First-principles data

Task: estimate the RPBE on rescaled r²SCAN geometries result for a free-standing 1.76 nm thick (100) film of TaN (Fm-3m) (8 atomic layers) (remark: this method missed its lab check on elements' work functions).
Answer: work function 2.99 eV

Task: estimate the RPBE//r²SCAN+rVV10 result for initially bare Au(111), after adsorbing 4.6 Cl per nm² (0.87 nm² cell) (remark: r2SCAN+rVV10 missed its lab check on level shifts).
Answer: work function 5.70 eV and change in work function from the unmodified surface 0.71 eV